First-principles data

Q: What does TASK on r2SCAN geometries give for Sb-doped MgZnO2 (Pmc2₁), 6.25% Sb_Mg, 1.3×10²¹ cm⁻³ (ordered alloy host, neutral periodic dopants, undoped r2SCAN lattice kept, Wyckoff site symmetry m, no SOC) (remark: not checked against measurements; another form is close in energy, and other methods may prefer it)?
A: The mean energy of the second-lowest Sb p level in the conduction band (above the valence band edge) is 5.94 eV, the bottom of the second-lowest Sb p level in the conduction band (above the valence band edge) is 5.34 eV, the top of the second-lowest Sb p level in the conduction band (above the valence band edge) is 6.35 eV, the filling of the second-lowest Sb p level in the conduction band is 0.0 % and the share on Sb of the second-lowest Sb p level in the conduction band is 31 %.